DFT results

DFT (LDA) predicts that MnCo$_{2}$Al$_{4}$ [R-3m, no. 166] (remark: doubtful: it includes the strain energy of another functional's geometry) has an energy of formation of -0.4 eV/atom.
DFT (LDA) gives W$_{3}$C [Pnma, no. 62] (remark: doubtful: it includes the strain energy of another functional's geometry) an energy of formation of 0.1 eV/atom.
LAK gives SrCaFePbO$_{6}$ [F-43m, no. 216] (remark: doubtful: it includes the strain energy of another functional's geometry) an energy of formation of -2.0 eV/atom.
DFT-r2SCAN gives BaFeSeO6 [P312] (remark: doubtful: two programs disagree under PBEsol) an energy of formation of -1.6 eV/atom.
DFT-r2SCAN gives Sc4Sb2PS [P4/mmm] an energy of formation of -1.4 eV/atom.
DFT-PBEsol gives Mo$_{3}$Cd [Pm-3n, no. 223] an energy of formation of 0.3 eV/atom.
SevenNet-0 (machine-learned potential) predicts that BaTa$_{4}$S$_{6}$ [P4/mmm, no. 123] has an energy of formation of -1.1 eV/atom.
WC gives TiFe$_{2}$Zn [P4/mmm, no. 123] (remark: doubtful: it includes the strain energy of another functional's geometry) an energy of formation of -0.1 eV/atom.
MACE-MPA-0 (machine-learned potential) predicts that ordered Zr$_{0.5}$Ti$_{0.5}$MnCo [P-4m2, no. 115] has an energy of formation of -0.3 eV/atom.
DFT-r2SCAN gives Ni$_{3}$Ga [I4/mmm, no. 139] an energy of formation of -0.3 eV/atom.
DFT-HSE06 predicts that P2-type NaCoO$_{2}$ (remark: doubtful: it includes the strain energy of another functional's geometry) has an energy of formation of -1.6 eV/atom.
DFT-PBEsol gives Ta$_{5}$BSn$_{3}$ [P6$_{3}$/mcm, no. 193] an energy of formation of -0.2 eV/atom.
PET-OMat-S (machine-learned potential) predicts that Sn2SeS3 [Pmc21] has an energy of formation of -0.2 eV/atom.
r2SCAN+rVV10+SOC predicts that ZrTeFI [R3m, no. 160] has an energy of formation of -2.0 eV/atom.
MS-B86bl gives Co$_{2}$AgCu$_{2}$In [P3m1, no. 156] (remark: doubtful: it includes the strain energy of another functional's geometry) an energy of formation of 0.2 eV/atom.
DFT-r2SCAN predicts that ScTiO$_{3}$ [Pmn2$_{1}$, no. 31] has an energy of formation of -3.4 eV/atom.
DFT-PBEsol predicts that Cs$_{2}$Sr$_{2}$STe$_{2}$ [C2/m, no. 12] has an energy of formation of -1.4 eV/atom.
rev-vdW-DF2 predicts that Mg$_{4}$Nb$_{4}$FeRu$_{3}$Ni$_{4}$ [P-43m, no. 215] (remark: doubtful: it includes the strain energy of another functional's geometry) has an energy of formation of -0.1 eV/atom.
PET-OMAD-S+D3(BJ) (machine-learned potential) predicts that PNS$_{2}$Cl$_{6}$ [Immm, no. 71] has an energy of formation of -0.4 eV/atom.
DFT-r2SCAN gives Mo$_{2}$GaSi [P6$_{3}$/mmc, no. 194] an energy of formation of 0.1 eV/atom.
DFT-PBEsol predicts that FeTl3 [P42/mnm] has an energy of formation of 0.3 eV/atom.
DFT-HSE06 predicts that ordered PbGe$_{0.5}$Si$_{0.5}$ [R3m, no. 160] (remark: doubtful: it includes the strain energy of another functional's geometry) has an energy of formation of 0.4 eV/atom.
DFT (LDA) predicts that AlP$_{2}$N$_{3}$ [P-3m1, no. 164] has an energy of formation of -0.2 eV/atom.
DFT (LDA) gives AgAuTl$_{2}$Te$_{8}$ [P-1, no. 2] (remark: doubtful: it includes the strain energy of another functional's geometry) an energy of formation of 0.0 eV/atom.
TPSS gives Zr4Ni7Ge6 [Im-3m] (remark: doubtful: it includes the strain energy of another functional's geometry) an energy of formation of -0.7 eV/atom.
DFT (LDA) gives LiZrIrSn [F-43m, no. 216] an energy of formation of -0.8 eV/atom.
BEEF-vdW gives Cd$_{3}$Be$_{5}$Te$_{8}$ [R3m, no. 160] (remark: doubtful: it includes the strain energy of another functional's geometry) an energy of formation of -0.3 eV/atom.
BLYP predicts that WCo$_{3}$Si$_{4}$ [R3, no. 146] has an energy of formation of -0.1 eV/atom.
MS2 gives In$_{6}$P$_{3}$AsSb$_{2}$ [P3m1, no. 156] (remark: doubtful: it includes the strain energy of another functional's geometry) an energy of formation of -0.1 eV/atom.
DFT-r2SCAN gives Ge5SnSe4Te2 [Pmm2] an energy of formation of 0.1 eV/atom.
GAM gives TaCaNO2 [I4/mcm, #140] an energy of formation of -1.9 eV/atom.
RPA@r2SCAN predicts that PbSnSeTe [Amm2, no. 38] has an energy of formation of -0.4 eV/atom.